Relaxed structures from a DFT study of TaAl3 (I4/mmm); D022 structure, in shear on (001) along [010]

They can include metastable forms, forms that only their symmetry keeps from distorting, and reference structures, such as a clean host or a free molecule. Many lattices were held, and may come from another functional.

The crystal (TaAl3), relaxed in r2SCAN with its shear strain held at 1.4% and its other strains free:
{"group": "C2/m", "cell": {"a": 9.274, "b": 3.832, "c": 3.833, "beta": 113.61}, "sites": [["Al", "2b", 0, 0.5, 0], ["Al", "4i", 0.25, 0.5, 0.7495], ["Ta", "2c", 0, 0, 0.5]]}

The crystal (TaAl3), relaxed in r2SCAN with its shear strain held at 3.5% and its other strains free:
{"group": "C2/m", "cell": {"a": 9.211, "b": 3.83, "c": 3.836, "beta": 112.59}, "sites": [["Al", "2b", 0, 0.5, 0], ["Al", "4i", 0.2499, 0.5, 0.7485], ["Ta", "2c", 0, 0, 0.5]]}

The crystal (TaAl3), relaxed in r2SCAN with its shear strain held at 7% and its other strains free:
{"group": "C2/m", "cell": {"a": 9.131, "b": 3.822, "c": 3.845, "beta": 110.85}, "sites": [["Al", "2b", 0, 0.5, 0], ["Al", "4i", 0.2497, 0.5, 0.7467], ["Ta", "2c", 0, 0, 0.5]]}

The crystal (TaAl3), relaxed in r2SCAN with its shear strain held at 10.5% and its other strains free:
{"group": "C2/m", "cell": {"a": 9.076, "b": 3.808, "c": 3.86, "beta": 109.09}, "sites": [["Al", "2b", 0, 0.5, 0], ["Al", "4i", 0.2494, 0.5, 0.7448], ["Ta", "2c", 0, 0, 0.5]]}

The crystal (TaAl3), relaxed in r2SCAN with its shear strain held at 14% and its other strains free:
{"group": "C2/m", "cell": {"a": 9.047, "b": 3.79, "c": 3.879, "beta": 107.3}, "sites": [["Al", "2b", 0, 0.5, 0], ["Al", "4i", 0.2487, 0.5, 0.7424], ["Ta", "2c", 0, 0, 0.5]]}

The crystal (TaAl3), relaxed in r2SCAN with its shear strain held at 17.5% and its other strains free:
{"group": "C2/m", "cell": {"a": 9.041, "b": 3.768, "c": 3.904, "beta": 105.51}, "sites": [["Al", "2b", 0, 0.5, 0], ["Al", "4i", 0.2476, 0.5, 0.7396], ["Ta", "2c", 0, 0, 0.5]]}

The crystal (TaAl3), relaxed in r2SCAN with its shear strain held at 21% and its other strains free:
{"group": "C2/m", "cell": {"a": 9.057, "b": 3.737, "c": 3.937, "beta": 103.75}, "sites": [["Al", "2b", 0, 0.5, 0], ["Al", "4i", 0.2469, 0.5, 0.7373], ["Ta", "2c", 0, 0, 0.5]]}

The crystal (TaAl3), relaxed in r2SCAN with its shear strain held at 24.5% and its other strains free:
{"group": "C2/m", "cell": {"a": 9.087, "b": 3.703, "c": 3.976, "beta": 102.04}, "sites": [["Al", "2d", 0, 0.5, 0.5], ["Al", "4i", 0.246, 0.5, 0.2351], ["Ta", "2a", 0, 0, 0]]}

The crystal (TaAl3), relaxed in r2SCAN with its shear strain held at 28% and its other strains free:
{"group": "C2/m", "cell": {"a": 9.135, "b": 3.67, "c": 4.013, "beta": 100.31}, "sites": [["Al", "2d", 0, 0.5, 0.5], ["Al", "4i", 0.245, 0.5, 0.2325], ["Ta", "2a", 0, 0, 0]]}

The crystal (TaAl3), relaxed in r2SCAN with its shear strain held at 31.5% and its other strains free:
{"group": "C2/m", "cell": {"a": 9.195, "b": 3.631, "c": 4.056, "beta": 98.63}, "sites": [["Al", "2d", 0, 0.5, 0.5], ["Al", "4i", 0.2438, 0.5, 0.2304], ["Ta", "2a", 0, 0, 0]]}

The crystal (TaAl3), relaxed in r2SCAN with its shear strain held at 33.25% and its other strains free:
{"group": "C2/m", "cell": {"a": 9.227, "b": 3.597, "c": 4.092, "beta": 97.89}, "sites": [["Al", "2d", 0, 0.5, 0.5], ["Al", "4i", 0.2433, 0.5, 0.2296], ["Ta", "2a", 0, 0, 0]]}

The crystal (TaAl3), relaxed in r2SCAN with its shear strain held at 30.05% and its other strains free:
{"group": "C2/m", "cell": {"a": 9.168, "b": 3.647, "c": 4.039, "beta": 99.33}, "sites": [["Al", "2d", 0, 0.5, 0.5], ["Al", "4i", 0.2443, 0.5, 0.2313], ["Ta", "2a", 0, 0, 0]]}

The crystal (TaAl3), relaxed in PBEsol with its shear strain held at 1.4% and its other strains free:
{"group": "C2/m", "cell": {"a": 9.28, "b": 3.83, "c": 3.831, "beta": 113.58}, "sites": [["Al", "2b", 0, 0.5, 0], ["Al", "4i", 0.25, 0.5, 0.7495], ["Ta", "2c", 0, 0, 0.5]]}

The crystal (TaAl3), relaxed in PBEsol with its shear strain held at 3.5% and its other strains free:
{"group": "C2/m", "cell": {"a": 9.217, "b": 3.827, "c": 3.834, "beta": 112.56}, "sites": [["Al", "2b", 0, 0.5, 0], ["Al", "4i", 0.2499, 0.5, 0.7484], ["Ta", "2c", 0, 0, 0.5]]}

The crystal (TaAl3), relaxed in PBEsol with its shear strain held at 7% and its other strains free:
{"group": "C2/m", "cell": {"a": 9.137, "b": 3.819, "c": 3.843, "beta": 110.82}, "sites": [["Al", "2b", 0, 0.5, 0], ["Al", "4i", 0.2497, 0.5, 0.7466], ["Ta", "2c", 0, 0, 0.5]]}

The crystal (TaAl3), relaxed in PBEsol with its shear strain held at 10.5% and its other strains free:
{"group": "C2/m", "cell": {"a": 9.083, "b": 3.804, "c": 3.86, "beta": 109.07}, "sites": [["Al", "2b", 0, 0.5, 0], ["Al", "4i", 0.2492, 0.5, 0.7445], ["Ta", "2c", 0, 0, 0.5]]}

The crystal (TaAl3), relaxed in PBEsol with its shear strain held at 14% and its other strains free:
{"group": "C2/m", "cell": {"a": 9.054, "b": 3.785, "c": 3.882, "beta": 107.29}, "sites": [["Al", "2b", 0, 0.5, 0], ["Al", "4i", 0.2484, 0.5, 0.742], ["Ta", "2c", 0, 0, 0.5]]}

The crystal (TaAl3), relaxed in PBEsol with its shear strain held at 17.5% and its other strains free:
{"group": "C2/m", "cell": {"a": 9.05, "b": 3.759, "c": 3.909, "beta": 105.52}, "sites": [["Al", "2b", 0, 0.5, 0], ["Al", "4i", 0.2474, 0.5, 0.7392], ["Ta", "2c", 0, 0, 0.5]]}

The crystal (TaAl3), relaxed in PBEsol with its shear strain held at 21% and its other strains free:
{"group": "C2/m", "cell": {"a": 9.064, "b": 3.727, "c": 3.946, "beta": 103.79}, "sites": [["Al", "2b", 0, 0.5, 0], ["Al", "4i", 0.2464, 0.5, 0.7367], ["Ta", "2c", 0, 0, 0.5]]}

The crystal (TaAl3), relaxed in PBEsol with its shear strain held at 24.5% and its other strains free:
{"group": "C2/m", "cell": {"a": 9.094, "b": 3.691, "c": 3.988, "beta": 102.09}, "sites": [["Al", "2d", 0, 0.5, 0.5], ["Al", "4i", 0.2454, 0.5, 0.2341], ["Ta", "2a", 0, 0, 0]]}

The crystal (TaAl3), relaxed in PBEsol with its shear strain held at 31.5% and its other strains free:
{"group": "C2/m", "cell": {"a": 9.198, "b": 3.585, "c": 4.104, "beta": 98.92}, "sites": [["Al", "2d", 0, 0.5, 0.5], ["Al", "4i", 0.2433, 0.5, 0.2299], ["Ta", "2a", 0, 0, 0]]}

The crystal (TaAl3), relaxed in PBEsol with its shear strain held at 28% and its other strains free:
{"group": "C2/m", "cell": {"a": 9.139, "b": 3.651, "c": 4.033, "beta": 100.42}, "sites": [["Al", "2d", 0, 0.5, 0.5], ["Al", "4i", 0.2442, 0.5, 0.2314], ["Ta", "2a", 0, 0, 0]]}

The crystal (TaAl3), relaxed in RPBE with its shear strain held at 1.4% and its other strains free:
{"group": "C2/m", "cell": {"a": 9.397, "b": 3.881, "c": 3.882, "beta": 113.6}, "sites": [["Al", "2d", 0, 0.5, 0.5], ["Al", "4i", 0.25, 0.5, 0.2495], ["Ta", "2a", 0, 0, 0]]}

The crystal (TaAl3), relaxed in RPBE with its shear strain held at 3.5% and its other strains free:
{"group": "C2/m", "cell": {"a": 9.334, "b": 3.879, "c": 3.885, "beta": 112.58}, "sites": [["Al", "2d", 0, 0.5, 0.5], ["Al", "4i", 0.2499, 0.5, 0.2483], ["Ta", "2a", 0, 0, 0]]}

The crystal (TaAl3), relaxed in RPBE with its shear strain held at 7% and its other strains free:
{"group": "C2/m", "cell": {"a": 9.253, "b": 3.87, "c": 3.894, "beta": 110.84}, "sites": [["Al", "2d", 0, 0.5, 0.5], ["Al", "4i", 0.2497, 0.5, 0.2465], ["Ta", "2a", 0, 0, 0]]}

The crystal (TaAl3), relaxed in RPBE with its shear strain held at 10.5% and its other strains free:
{"group": "C2/m", "cell": {"a": 9.198, "b": 3.855, "c": 3.913, "beta": 109.09}, "sites": [["Al", "2b", 0, 0.5, 0], ["Al", "4i", 0.2492, 0.5, 0.7443], ["Ta", "2c", 0, 0, 0.5]]}

The crystal (TaAl3), relaxed in RPBE with its shear strain held at 14% and its other strains free:
{"group": "C2/m", "cell": {"a": 9.168, "b": 3.835, "c": 3.937, "beta": 107.34}, "sites": [["Al", "2b", 0, 0.5, 0], ["Al", "4i", 0.2485, 0.5, 0.7417], ["Ta", "2c", 0, 0, 0.5]]}

The crystal (TaAl3), relaxed in RPBE with its shear strain held at 17.5% and its other strains free:
{"group": "C2/m", "cell": {"a": 9.165, "b": 3.809, "c": 3.967, "beta": 105.57}, "sites": [["Al", "2b", 0, 0.5, 0], ["Al", "4i", 0.2474, 0.5, 0.7388], ["Ta", "2c", 0, 0, 0.5]]}

The crystal (TaAl3), relaxed in RPBE with its shear strain held at 21% and its other strains free:
{"group": "C2/m", "cell": {"a": 9.178, "b": 3.776, "c": 4.005, "beta": 103.85}, "sites": [["Al", "2b", 0, 0.5, 0], ["Al", "4i", 0.2464, 0.5, 0.736], ["Ta", "2c", 0, 0, 0.5]]}

The crystal (TaAl3), relaxed in RPBE with its shear strain held at 24.5% and its other strains free:
{"group": "C2/m", "cell": {"a": 9.209, "b": 3.742, "c": 4.046, "beta": 102.14}, "sites": [["Al", "2d", 0, 0.5, 0.5], ["Al", "4i", 0.2454, 0.5, 0.2334], ["Ta", "2a", 0, 0, 0]]}

The crystal (TaAl3), relaxed in RPBE with its shear strain held at 31.5% and its other strains free:
{"group": "C2/m", "cell": {"a": 9.314, "b": 3.652, "c": 4.148, "beta": 98.87}, "sites": [["Al", "2d", 0, 0.5, 0.5], ["Al", "4i", 0.2431, 0.5, 0.2285], ["Ta", "2a", 0, 0, 0]]}

The crystal (TaAl3), relaxed in RPBE with its shear strain held at 28% and its other strains free:
{"group": "C2/m", "cell": {"a": 9.256, "b": 3.703, "c": 4.091, "beta": 100.46}, "sites": [["Al", "2d", 0, 0.5, 0.5], ["Al", "4i", 0.2442, 0.5, 0.2307], ["Ta", "2a", 0, 0, 0]]}
